Calculated properties

| formula | space group | method | density of states N(E) averaged over approximately EF ± 0.2 eV [states/eV per atom] |
|---|---|---|---|
| Ti2SSeTe2 | P3m1 | rVV10+SOC | 0.497 |